## Pt<sub>2</sub>Fe<sub>3</sub>Re<sub>3</sub> (No. 38)
WC results
N(E) within ~0.2 eV of E<sub>F</sub>: 0.849 states/eV per atom
spin polarisation in the vicinity of the Fermi level: 32.30 %
highest spin moment of any atom: 1.827 μ_B

## Heusler InNi<sub>2</sub>Ti, -0.75% isotropic strain within the (001) plane
optB86b-vdW results
N(E) within ~0.2 eV of E<sub>F</sub>: 0.881 states/eV per atom
⟨v<sub>F</sub>⟩: 2.794 10⁵ m/s

## WNbS<sub>4</sub> (No. 187)
DFT-PBE results
N(E) within ~0.2 eV of E<sub>F</sub>: 0.423 states/eV per atom

## Heusler InAg<sub>2</sub>La, +1.5% isotropic strain within the (110) plane
vdW-DF-C09 results
N(E) within ~0.2 eV of E<sub>F</sub>: 0.404 states/eV per atom
⟨v<sub>F</sub>⟩: 5.905 10⁵ m/s
strain energy per atom: 3.905 meV atom⁻¹
avg. in-plane stress (+ = tension): 1.722 GPa

## TaYB<sub>4</sub> (No. 47)
DFT-PBEsol results
N(E) within ~0.2 eV of E<sub>F</sub>: 0.117 states/eV per atom

## Zn<sub>3</sub>Hf (No. 221)
DFT (LDA) results
N(E) within ~0.2 eV of E<sub>F</sub>: 0.574 states/eV per atom
⟨v<sub>F</sub>⟩: 4.791 10⁵ m/s
Hill-averaged shear modulus G<sub>H</sub>: 61.24 GPa
VRH Young's modulus: 159.3 GPa
C11: 171.8 GPa
C12: 113.6 GPa

## VWN2 (P-6m2)
DFT-PBEsol results
N(E) within ~0.2 eV of E<sub>F</sub>: 0.474 states/eV per atom
⟨v<sub>F</sub>⟩: 4.459 10⁵ m/s

## Ag, under 6 GPa pressure
DFT-PBEsol results
N(E) within ~0.2 eV of E<sub>F</sub>: 0.255 states/eV per atom
⟨v<sub>F</sub>⟩: 14.43 10⁵ m/s
temperature of fusion (T<sub>fus</sub>): 1525 K
expt.: Ag (fcc, Fm-3m) at ambient pressure: melting point = 1235 K

## SnTaS<sub>4</sub> (No. 10)
DFT (LDA) results
N(E) within ~0.2 eV of E<sub>F</sub>: 0.411 states/eV per atom

## SnTaSr<sub>2</sub>O<sub>6</sub> (No. 123)
DFT-PBE results
remark: doubtful
N(E) within ~0.2 eV of E<sub>F</sub>: 0.168 states/eV per atom

## FeSe (P63/mmc)
DFT-PBE results
N(E) within ~0.2 eV of E<sub>F</sub>: 1.005 states/eV per atom
⟨v<sub>F</sub>⟩: 2.992 10⁵ m/s
spin polarisation in the vicinity of the Fermi level: -34.46 %
highest spin moment of any atom: 2.150 μ_B

## SnZn<sub>2</sub>Hg (No. 216), under 1 GPa pressure
PBE+D3(BJ) results
N(E) within ~0.2 eV of E<sub>F</sub>: 0.374 states/eV per atom
⟨v<sub>F</sub>⟩: 11.47 10⁵ m/s

## TaHfC<sub>2</sub> (No. 123)
DFT-PBEsol results
N(E) within ~0.2 eV of E<sub>F</sub>: 0.266 states/eV per atom
⟨v<sub>F</sub>⟩: 8.009 10⁵ m/s

## VTiS<sub>4</sub>, sheet
DFT-PBEsol results
N(E) within ~0.2 eV of E<sub>F</sub>: 0.550 states/eV per atom
spin polarisation in the vicinity of the Fermi level: 8.93 %

## Al2Cu (P-3m1), +1.5% biaxial strain in the (11-20) plane
DFT-PBEsol results
N(E) within ~0.2 eV of E<sub>F</sub>: 0.245 states/eV per atom
⟨v<sub>F</sub>⟩: 10.20 10⁵ m/s
strain energy per atom: 3.644 meV atom⁻¹
avg. in-plane stress (+ = tension): 2.871 GPa

## IrLaSi<sub>3</sub> (No. 107)
AM05 results
N(E) within ~0.2 eV of E<sub>F</sub>: 0.322 states/eV per atom

## PtFeB<sub>2</sub> (No. 38)
DFT (r2SCAN) results
N(E) within ~0.2 eV of E<sub>F</sub>: 0.367 states/eV per atom
⟨v<sub>F</sub>⟩: 3.554 10⁵ m/s
spin polarisation in the vicinity of the Fermi level: -40.16 %
highest spin moment of any atom: 2.038 μ_B

## V<sub>4</sub>MoP<sub>5</sub> (No. 166), under 8 GPa pressure
DFT-PBEsol results
N(E) within ~0.2 eV of E<sub>F</sub>: 0.952 states/eV per atom

## Mo<sub>4</sub>YN<sub>5</sub> (No. 123), under uniaxial strain of -1.5% in the [001] direction
DFT-PBE results
N(E) within ~0.2 eV of E<sub>F</sub>: 0.720 states/eV per atom

## NbVO<sub>4</sub> (No. 65), +1% (001) biaxial strain, out-of-plane dimension fixed
DFT-PBE results
N(E) within ~0.2 eV of E<sub>F</sub>: 0.555 states/eV per atom
spin polarisation in the vicinity of the Fermi level: 84.25 %
highest spin moment of any atom: 1.604 μ_B
strain energy per atom: 2.960 meV atom⁻¹
avg. in-plane stress (+ = tension): 4.378 GPa

## Pt<sub>2</sub>SnTe<sub>6</sub> (No. 164)
rev-vdW-DF2 results
N(E) within ~0.2 eV of E<sub>F</sub>: 0.474 states/eV per atom

## AlTiBi<sub>2</sub>O<sub>6</sub> (No. 225)
DFT (LDA) results
remark: doubtful
N(E) within ~0.2 eV of E<sub>F</sub>: 0.309 states/eV per atom

## AlTaZrC (No. 164)
DFT (LDA) results
N(E) within ~0.2 eV of E<sub>F</sub>: 0.338 states/eV per atom

## CuAu<sub>2</sub>Pd<sub>2</sub>Co (No. 6), -2% isotropic strain within the (001) plane
DFT-PBE results
N(E) within ~0.2 eV of E<sub>F</sub>: 0.859 states/eV per atom
spin polarisation in the vicinity of the Fermi level: -56.55 %
highest spin moment of any atom: 1.935 μ_B
strain energy per atom: 10.78 meV atom⁻¹
avg. in-plane stress (+ = tension): -5.786 GPa

## NiPt<sub>2</sub>CoSi<sub>4</sub> (No. 6), under uniaxial strain of +1% in the [001] direction
DFT-PBEsol results
N(E) within ~0.2 eV of E<sub>F</sub>: 0.259 states/eV per atom
strain energy per atom: 0.851 meV atom⁻¹
σ (uniaxial, tension positive): 2.078 GPa

## PdPt<sub>3</sub>GeSi<sub>3</sub> (No. 6)
optB88-vdW results
N(E) within ~0.2 eV of E<sub>F</sub>: 0.264 states/eV per atom

## AgCu5Sn2 (Pm), +2% biaxial strain in the (010) plane
DFT-PBE results
N(E) within ~0.2 eV of E<sub>F</sub>: 0.280 states/eV per atom

## SnNbSr<sub>2</sub>O<sub>6</sub> (No. 123)
DFT-PBEsol results
N(E) within ~0.2 eV of E<sub>F</sub>: 0.323 states/eV per atom
Hill-averaged shear modulus G<sub>H</sub>: 81.93 GPa
VRH Young's modulus: 201.6 GPa
C11: 278.9 GPa
C12: 33.89 GPa
C13: 54.59 GPa

## Cu2AuIn (F-43m), at 4 GPa
PBEsol+D3(BJ) results
N(E) within ~0.2 eV of E<sub>F</sub>: 0.252 states/eV per atom
⟨v<sub>F</sub>⟩: 13.12 10⁵ m/s

## Nb<sub>2</sub>Zr<sub>2</sub>HfN<sub>5</sub> (No. 71), +3% (001) biaxial strain, out-of-plane dimension fixed
DFT-PBEsol results
N(E) within ~0.2 eV of E<sub>F</sub>: 0.430 states/eV per atom
strain energy per atom: 38.14 meV atom⁻¹
avg. in-plane stress (+ = tension): 17.42 GPa

## Ti<sub>4</sub>CN<sub>3</sub> (No. 12), +2.4% isotropic strain within the (001) plane
DFT-PBEsol results
N(E) within ~0.2 eV of E<sub>F</sub>: 0.366 states/eV per atom
strain energy per atom: 20.34 meV atom⁻¹
avg. in-plane stress (+ = tension): 13.89 GPa

## OsLiSi<sub>2</sub>O<sub>6</sub> (No. 225)
DFT-PBE results
N(E) within ~0.2 eV of E<sub>F</sub>: 0.299 states/eV per atom